First-principles data

## Li2EuSiO4 [I-42m]
PBEsol results
Hubbard-I promotion energy of an f electron into empty conduction states: 2.8 eV

## V2O3(OH) [Pm, #6]
r2SCAN results
mean atomic volume: 8.9 Å³/atom

## NaBaH3 [I4/mcm, #140], gap: HSE06, wavelength: 589, thickness: 500
r2SCAN with independent particles and HSE06's gap, at long wavelengths results
static refractive index in the independent-particle approximation: 1.93
zero-frequency birefringence at the independent-particle level: 0.040

## GaAlPoTe4 [I-4, #82]
r2SCAN+rVV10 results
mean atomic volume: 32.3 Å³/atom

## LaAcNiGaO6 [Cm, #8], double counting: following, kelvin: 600
PBEsol+DMFT at 600 K, paramagnetic results
Eg (DMFT, paramagnetic): 0.0 eV
mass renormalisation factor within DMFT: 4.7
DMFT Sommerfeld coefficient per mole of formula units: 53.6 mJ/(mol K²)
largest long-time local moment (z component, paramagnetic DMFT): 0.9 Bohr magnetons
highest DMFT-calculated instantaneous local moment along the quantization axis: 1.37 Bohr magnetons

## CsCuO2 [Cmcm, #63]
r2SCAN+rVV10 results
magnetization M: 0.00 Bohr magnetons per atom

## RhAuBi4 [Cm, #8]
r2SCAN results
magnetization M: 0.00 Bohr magnetons per atom

## TlCu2F5 [C2/c, #15]
a study of an altermagnet's splitting in HSE06 (with r2SCAN's k-mesh correction) results
mean altermagnetic spin-splitting energy calculated with the HSE06 hybrid functional: 0.053 eV

## LiAlC [Pnma, #62]
evGW0 from r2SCAN results
Eg^dir (evGW₀): 2.04 eV

## SrCd4O5 [I4/m, #87]
HSE06 results
calculated electronic band gap: 1.65 eV

## Ag8Te5Se3 [P1, #1]
PBE results
mean atomic volume: 26.4 Å³/atom

## (As4S4)(NH3)2 [C2, #5]
r2SCAN+rVV10 results
magnetization M: 0.00 Bohr magnetons per atom

## Tl4Ca3Mn2S7 [P3m1, #156]
r2SCAN results
magnetization M: 0.00 Bohr magnetons per atom

## ScMg2Ni7B2 [R-3m, #166]
r2SCAN results
mean atomic volume: 11.7 Å³/atom

## Li2MnF6 [P4_2/mnm, #136]
r2SCAN+U results
calculated direct band gap: 3.60 eV

## Na2NiFe2O5 [P2/m]
r2SCAN+U results
remark: the magnetic order is undecided
largest local moment: 4.03 Bohr magnetons
saturation magnetization: 0.56 T
energy by which FM order is favored over the best competing order: -41 meV per magnetic atom

## Li2CaSiO4 [I-42m, #121]
the RPA on formation and cohesion (on PBEsol's orbitals) results
RPA formation energy: -2.91 eV/atom
cohesive energy in the random-phase approximation: 5.21 eV/atom

## NaTl2GaF6 [Fm-3m]
r2SCAN+rVV10 results
D_calc: 7.05 g/cm3
decomposition energy ΔEd (compound minus competing phases): -40 meV/atom
cohesive energy (E_coh): 4.07 eV/atom

## Na3BAs2 [Ibam, #72]
r2SCAN results
magnetization M: 0.00 Bohr magnetons per atom

## LiCuHgBr4 [I-4, #82]
r2SCAN results
magnetization M: 0.00 Bohr magnetons per atom

## thortveitite-type Ca2As2O7
r2SCAN+rVV10 results
magnetization M: 0.00 Bohr magnetons per atom

## BaSi2 [P6_3/mmc, #194]
r2SCAN results
magnetization M: 0.00 Bohr magnetons per atom

## KFeVO4 [I-4, #82]
PBE results
magnetization M: 0.57 Bohr magnetons per atom

## LiInS2 [Pna21]
an optimally tuned hybrid (PBE-based) results
tuned short-range exact-exchange mixing parameter: 31.3 %
Wannier spread Ω of the orbital used for tuning: 1.91 Å²

## MgIn2Te4 [I-42m, #121]
HSE06 results
calculated direct band gap: 1.22 eV

## MgMoB4 [P6/mmm]
r2SCAN results
G-modulus: 190 GPa
Young's modulus: 441 GPa

## BeHBO3 [P2_1, #4]
r2SCAN results
mean atomic volume: 7.0 Å³/atom

## CsAgF3 [I4/mcm, #140]
r2SCAN+rVV10 results
largest local moment: 0.42 Bohr magnetons
saturation magnetization: 0.00 T
energy by which FM order is favored over the best competing order: -14 meV per magnetic atom

## Ca2MgMn2P2O2 [I4/mmm, #139]
r2SCAN results
mean atomic volume: 15.4 Å³/atom

## CsTl4BrF4 [Cmmm, #65]
r2SCAN+rVV10 results
decomposition energy ΔEd (compound minus competing phases): 32 meV/atom

## Cs2GaAlH6 [C2/m]
r2SCAN results
formation energy: -0.29 eV/atom

## tetragonal CsAuBr3 perovskite [I4/mmm], compare: elements
LDA results
DFT-LDA atomic volume: 30.67 Å³/atom
LDA-calculated formation enthalpy ΔHf at 0 K: -0.901 eV/atom